{"compound": "ordered Ta₀.₅Nb₀.₅FeB", "space_group": "Amm2", "system": "substitutional gallium on the boron site (Ga_B) (site 1 of 2), 1/10 substitution", "method": "r2SCAN meta-GGA", "N(E) within ~0.4 eV of E_F [states/eV per atom]": 0.358, "near-E_F spin polarization [%]": -18.39, "total magnetization of the cell [Bohr magnetons]": 21.73, "largest local magnetic moment (spin contribution) [Bohr magnetons]": 2.751}
{"compound": "MoSi2-type AlAu₂", "method": "HSE12s", "N(E) within ~0.4 eV of E_F [states/eV per atom]": 0.208}
{"compound": "Pb₃S₂Te", "space_group": "P1̄", "system": "neutral vacancy on the lead sublattice (V_Pb) (next to 5 S and 1 Te), periodic cell with 24 atoms", "method": "DFT-LDA", "calculated largest energy gap near the Fermi level [eV]": 0.663, "calculated energy separation between the highest filled and lowest empty states [eV]": 0.000}
{"compound": "YbGd2In3", "space_group": "P-3m1", "method": "HSE06 hybrid DFT", "net spin moment [μ_B/atom]": 2.45}
{"compound": "(112̄0) AlInNSb surface", "space_group": "P3m1", "system": "7.8 Å slab", "method": "r2SCAN+D3(BJ)", "remark": "doubtful: it includes the strain energy of another functional's geometry", "surface energy γ [J m⁻²]": 0.32}
{"compound": "ordered Cd₀.₆Zn₀.₄S₀.₈Te₀.₂", "space_group": "C2", "system": "substitutional gold on the cadmium site (Au_Cd) (site 1 of 3), 1/9 substitution", "method": "DFT-LDA", "calculated energy separation between the highest filled and lowest empty states [eV]": 0.000}
{"compound": "Fe₂Hf₃In₃", "space_group": "P31m", "system": "substitutional gallium on the indium site (Ga_In), 1/9 substitution", "method": "DFT (PBEsol)", "energy of substitution [eV]": -0.40}
{"compound": "N₂ScY", "space_group": "Pmm2", "system": "substitutional antimony on the nitrogen site (Sb_N) (site 6 of 8), 1/16 substitution", "method": "DD-r2SCANH", "calculated largest energy gap near the Fermi level [eV]": 0.621, "calculated energy separation between the highest filled and lowest empty states [eV]": 0.621}
{"compound": "Mg₃V₂O₈ (magnesium orthovanadate)", "space_group": "Cmce", "system": "substitutional gold on the vanadium site (Au_V), 1/4 substitution", "method": "DFT (PBEsol)", "a-axis length [angstrom]": 6.174, "b [angstrom]": 11.62, "lattice constant c [angstrom]": 8.189, "average of the 4 shortest interatomic distances from the doping site [angstrom]": 1.958, "volumetric strain based on volume per atom [%]": 2.486}
{"compound": "La8Bi3Te4Se", "space_group": "R-3m", "system": "I substituting for Te (site 2 of 2), 1 in 8", "method": "MS-B86bl", "N(E) within ~0.4 eV of E_F [states/eV per atom]": 0.550}
{"compound": "NaCu4S4", "space_group": "P-3m1", "system": "neutral Cu vacancy (4-fold site), 36-atom cell, from the pure elements", "method": "DFT (PBEsol)", "energy of formation [eV]": 0.92}
{"compound": "(112̄0) ordered Mg₀.₄Cd₀.₆S₀.₂Se₀.₈ surface", "space_group": "R3m", "system": "6.3 Å slab", "method": "HSE06 hybrid DFT", "electron affinity (EA) [eV]": 3.53}
{"compound": "RbAlPH", "space_group": "P63mc", "method": "PET-OMat-S (machine-learned potential)", "lowest Γ-point phonon frequency excluding acoustic modes (imaginary reported as negative) [1/cm]": 57.37}
{"compound": "(100) Cu₂MnS₄Si surface", "space_group": "I4̄2m", "system": "10.6 Å slab", "method": "HISS", "valence band maximum below the vacuum level [eV]": 7.31}
{"compound": "Ba2AuCu", "space_group": "R3m", "system": "(11-20) surface, 6.8 Å film", "method": "HSE06 hybrid DFT", "calculated band gap [eV]": 0.00}
{"compound": "L12 AgPt₃", "system": "substitutional tin on the silver site (Sn_Ag), 1/8 substitution", "method": "r2SCAN meta-GGA", "a-axis length [angstrom]": 3.974, "average of the 12 shortest interatomic distances from the doping site [angstrom]": 2.811, "volumetric strain based on volume per atom [%]": 0.488}
{"compound": "Mn₅MoV₄", "space_group": "P4/mmm", "method": "HISS", "N(E) within ~0.2 eV of E_F [states/eV per atom]": 0.259}
{"compound": "CoRuV₆", "space_group": "Pm3̄", "system": "substitutional copper on the cobalt site (Cu_Co), 1/4 substitution", "method": "r2SCAN+rVV10", "N(E) within ~0.4 eV of E_F [states/eV per atom]": 0.854}
{"compound": "(100) ordered In₀.₂Al₀.₈P₀.₄As₀.₆ surface", "space_group": "Imm2", "system": "6.0 Å slab", "method": "r2SCAN meta-GGA", "valence band maximum below the vacuum level [eV]": 5.32}
{"compound": "In4Ga2P5As", "space_group": "Cm", "system": "Se substituting for P (site 2 of 5), 1 in 15", "method": "r2SCAN meta-GGA", "a-axis length [angstrom]": 13.53, "b [angstrom]": 4.148, "lattice constant c [angstrom]": 11.58, "average of the 4 shortest interatomic distances from the doping site [angstrom]": 2.672, "volumetric strain based on volume per atom [%]": 1.339}
{"compound": "Hf3Co2Ga4", "space_group": "P-6", "system": "Sn substituting for Ga (9-fold site), 12.5% Sn", "method": "r2SCAN meta-GGA", "a-axis length [angstrom]": 6.635, "lattice constant c [angstrom]": 3.811, "average of the 9 shortest interatomic distances from the doping site [angstrom]": 2.847, "volumetric strain based on volume per atom [%]": 3.178}
{"compound": "ordered Cd₀.₇₅Zn₀.₂₅Se₀.₇₅Te₀.₂₅", "space_group": "Pm", "system": "substitutional gold on the zinc site (Au_Zn), 1/4 substitution", "method": "r2SCAN+D3(BJ)+SOC", "remark": "doubtful: it includes the strain energy of another functional's geometry", "energy of substitution [eV]": 2.27}
{"compound": "(100) ordered SrS₀.₈Se₀.₂ surface", "space_group": "C2/m", "system": "12.3 Å slab", "method": "r2SCAN meta-GGA", "valence band maximum below the vacuum level [eV]": 3.53}
{"compound": "TaNbVW", "system": "(110) film, about 11 Å thick, with Hf for the outermost Nb", "method": "HSE06 hybrid DFT", "E_vac − E_F [eV]": 4.69}
{"compound": "Cd₄SSe₃Te₂Zn₂", "space_group": "Cm", "method": "MACE-MPA-0 (machine-learned potential)", "transverse sound velocity v_t of the polycrystalline aggregate [km/s]": 1.648, "elastic Debye temperature θ_D [K]": 178.2}
{"compound": "SrY2F8", "space_group": "C2", "method": "SevenNet-0 (machine-learned potential)", "lowest Γ-point phonon frequency excluding acoustic modes (imaginary reported as negative) [1/cm]": 73.73}
{"compound": "(110) Ag₂LaY surface", "space_group": "P4/mmm", "system": "10.3 Å slab", "method": "SCAN+rVV10", "remark": "doubtful: it includes the strain energy of another functional's geometry", "surface energy γ [J m⁻²]": 1.06}
{"compound": "Ni₂B (dinickel boride)", "space_group": "I4/mcm", "system": "substitutional sodium on the nickel site (Na_Ni), 1/16 substitution", "method": "r2SCAN meta-GGA", "N(E) within ~0.4 eV of E_F [states/eV per atom]": 0.576}
{"compound": "CuH₂K", "space_group": "I4̄2d", "method": "DFT (PBEsol)", "enthalpy of formation [eV per atom]": -0.13}
{"compound": "Au₈CdCu₅Zn₂", "space_group": "Cm", "system": "long dopant–dopant distance", "method": "SOGGA11", "N(E) within ~0.4 eV of E_F [states/eV per atom]": 0.289}
{"compound": "Ti2ZrNi4Si4", "space_group": "Immm", "method": "DFT (PBEsol)", "B_0 [GPa]": 189}
{"compound": "Sr3BeN2O", "space_group": "P4/mmm", "method": "MACE-MPA-0 (machine-learned potential)", "isotropic shear modulus μ (Hill approximation) [GPa]": 38.88, "modulus of elasticity (Hill average) [GPa]": 99.93, "C11 [GPa]": 146.8, "C12 [GPa]": 40.80, "C13 [GPa]": 43.63, "C33 [GPa]": 148.6}